Simulation summary

r2SCAN+rVV10 predicts that the (001) facet of orthorhombic RuBi2 (Pnnm, No. 58) has a work function Φ of 4.27 eV.
PBEsol gives the (11-20) surface of Hf5Ge3B (P63/mcm) a surface energy σ of 2.07 J/m².
r2SCAN predicts that a neutral Mn vacancy in hexagonal YMnBi2 (P63/mmc, No. 194) (Mn-rich) has an energy of formation of 0.55 eV.
HSE06 predicts that hexagonal K2Ba3Sb3 (P63/mcm, No. 193) has a calculated electronic band gap of 0.00 eV.